Compound; Symmetry; Case; observed; Method; Work function [eV]
Ta2NbB2; P4/mbm; (211) surface; -; r²SCAN; 3.99
HfBi; #63; (010)-oriented surface; -; r²SCAN; 4.28
Zr4CuP; #124; (102)-oriented surface; -; r²SCAN; 3.46
Ba3Au4Sb4; #71; (011)-oriented surface; -; r2SCAN+rVV10; 2.62
Fe2Ni8Ge; C2/m; (112) surface; -; r²SCAN; 4.92
Zr2TiN; #194; (10-12)-oriented surface; -; r²SCAN; 3.56
Gd3Zn11; Immm; (001) surface; -; r²SCAN; 3.31
Zr2PbN; #194; (10-12)-oriented surface; -; r²SCAN; 3.54
ScB12; Fm-3m; (110) surface; -; r²SCAN; 3.99
Mn4Co3; #148; (01-12)-oriented surface; -; r²SCAN; 4.05
Ru7IrO16; Immm; (010) surface; -; r²SCAN; 5.66
MnGa4; #229; (321)-oriented surface; -; r²SCAN; 4.30
Sc3Si; #86; (100)-oriented surface; -; r²SCAN; 3.35
Ga-I; -; (100)-oriented surface; Ga (Cmce): work function = 4.32 eV (polycrystal, photoelectric effect); r2SCAN+rVV10; 4.50
TaW2; #69; (113)-oriented surface; -; r²SCAN; 4.78
Au6InAl2; #15; (10-1)-oriented surface; -; r²SCAN; 4.47
HfIrCu; #63; (101)-oriented surface; -; r²SCAN; 4.32
Sc2Mn3Co; #63; (112)-oriented surface; -; r²SCAN; 3.41
Ni8ZnSi2; #71; (010)-oriented surface, nonmagnetic calculation; -; r²SCAN; 4.91
A15 Ta3Sb; -; (110)-oriented surface; -; r2SCAN+rVV10; 4.33
BaAu5; P6/mmm; (20-21) surface; -; r²SCAN; 3.53
Ir2Pd; #71; (110)-oriented surface; -; r²SCAN; 5.39
ThNi4B; #191; (10-11)-oriented surface, nonmagnetic calculation; -; r²SCAN; 3.95
Zr5Pb2C3; #166; (01-18)-oriented surface; -; r²SCAN; 3.32
WPt; #123; (201)-oriented surface; -; r²SCAN; 5.02
Rh3Cu2Sb; P-3m1; (11-20) surface; -; r2SCAN+rVV10; 4.92
HfTe4; P4/mcc; (110) surface; -; r2SCAN+rVV10; 4.55
Sn5Te6; C2/m; (110) surface; -; r2SCAN+rVV10; 4.73
Nb6ReAu; #200; (221)-oriented surface; -; r²SCAN; 3.85
Hf3ZnO; #63; (010)-oriented surface; -; r2SCAN+rVV10; 3.69
BaPtZn; #62; (101)-oriented surface; -; r²SCAN; 2.26
MgCu8; I4/mmm; (211) surface; -; r²SCAN; 4.27